Within DFT (r2SCAN), the Mg interstitial in CNTi2 [I41/amd, no. 141] (alloy with an ordered atomic arrangement) is found to have a Bader charge on Mg of 1.58 e, an atomic magnetic moment of magnesium of 0 Bohr magnetons, an Ω_rel of 19.7 Å³, a minimum Mg-N distance of 1.90 Å, a minimum Mg-C distance of 1.99 Å and a minimum Mg-Ti distance of 2.20 Å.
The etch step (*O)3Si(OH) + H2O(g) + H2O(g) → (*O)2Si(OH)2 + *OH + H2O(g) (H2O breaking the Si-O back bond, with a second H2O as the proton's relay) on amorphous SiO2 with 1.4 free OH per nm² (at the Si that starts bonded to O at 1.62, O at 1.64, O at 1.64 and O at 1.66 Å, whose 1.66 Å bond breaks, 1.45 nm² cell) was studied in transition-state theory on r2SCAN+rVV10 (remark: this method missed its lab check on barriers; a higher saddle may lie on the way; one patch of a glass that a learned potential made; one site of one small amorphous model; the barrier may be largely the molecule's release from another site; the surface is metastable, as it has a lower form), where its log base 10 of the per-second reaction rate constant of the adsorbed species at 25 °C equals -12.3, its log base 10 of the per-second reaction rate constant of the adsorbed species at 250 °C equals -1.3 and its log base 10 of the per-second reaction rate constant of the adsorbed species at 600 °C equals 4.5.
Within PBEsol ΔSCF on HSE06 geometries, an O atom (bonded to 3 Zr at 2.03 to 2.27 Å; 1.7 Å from the defect's centre; 2.6 Å into the amorphous ZrO2 from the interface) at an O vacancy (charge 0; 4.1 Å into the amorphous ZrO2 from the interface) in a stack of amorphous Al2O3 capped with amorphous ZrO2 (remark: atoms' shifts narrowly missed their lab check; one small model of the interface; includes a wider rearrangement of the stack) is found to have an O 1s CLS vs. mean BE inside defect-free a-ZrO2 of 0.22 eV, an O 1s binding energy shift due to initial-state effects, relative to the line averaged over the interior of the amorphous ZrO2 before the defect is introduced of 0.28 eV and an O 1s final-state shift, referenced to the mean peak position in the interior of the pristine amorphous ZrO2 of -0.06 eV.
The etch step (*C)2(*CH)CH + HF(g) + HF(g) → (*C)2(*CH)CF + HF(g) + H2(g) (HF replacing H, with a second HF as the proton's relay) on diamond(100)-(2×1) with 1 H per dimer carbon (2 per dimer) (1.01 nm² surface cell) was studied in rev-vdW-DF2//r2SCAN+rVV10 (remark: not checked against measurements), where its pre-reaction coadsorption energy of the two molecules (negative values indicate binding) equals -0.46 eV, its reaction energy from separated reactants to separated products equals 0.62 eV, its reaction energy before product desorption (relative to isolated reactants) equals 0.23 eV and its ΔE for desorbing both volatile reaction products equals 0.39 eV.
A Ga atom (bonded to 4 O at 1.80 to 1.91 Å) in amorphous Ga-Zn oxide (Ga:Zn = 5:1) (defect-free, quenched sample 6) was studied in DFT (r2SCAN) (remark: such values missed their lab check; a learned potential made the glass), where its quadrupole interaction constant C_Q of the ⁷¹Ga nucleus equals -9.5 MHz and its EFG tensor asymmetry equals 0.31.
A Ga atom (bonded to 4 O; 3.75 Å from the defect) at an O vacancy (charge +2; the missing O was bonded to 2 Ga and 1 Zn; nearest metals Ga at 2.2 Å, Zn at 2.5 Å, Ga at 2.9 Å, Ga at 3.0 Å and Ga at 3.2 Å) in amorphous In-Ga-Zn oxide (In:Ga:Zn = 1:4:1) was studied in DFT (r2SCAN) (remark: such values missed their lab check; a learned potential made the glass; includes a lasting rearrangement of the glass), where its quadrupole interaction constant C_Q of the ⁷¹Ga nucleus equals 18.8 MHz and its EFG tensor asymmetry equals 0.19.
Within RPBE on r2SCAN+rVV10 geometries, tetragonal (P4mm) BaTiO3(001) sandwiched between short-circuited V(001) electrodes (17 cation planes thick, ending in BaO, bcc V strained to fit the film, started as one domain, polarity named as it started) (remark: the same calculation in HSE06 missed its lab check; the electrode is strained by up to 5.9%; the film split into two opposed domains, so its polarization and field are only means; carriers spilled into the film in r2SCAN+rVV10, so barriers and fields reflect a pinned band edge, not the interface; rough, as the potential in the film isn't linear) is found to have an electron SBH at the interface on the tail side of the polarization vector of -0.44 eV, a Schottky barrier for electrons ΦBn (P toward the contact) of -0.46 eV, a p-type SBH (polarization away from the interface) of 2.28 eV and a Schottky barrier for holes ΦBp (P toward the contact) of 2.30 eV.
Within PBEsol ΔSCF on r2SCAN+rVV10 geometries, a Hf atom (bonded to 4 Cl, and to 2 S and Zn of the surface) of intact adsorbed HfCl4 on bare zinc-blende ZnS(110) (at a coverage of 0.82/nm²) (remark: not checked against measurements; less sure, as electrons probably drifted into a level that the hole pulls down; less sure for a transition metal in a compound) is found to have a ΔBE(Hf 4f7/2) vs. gas-phase HfCl4 (reference Hf bonded to 4 Cl) of -1.56 eV.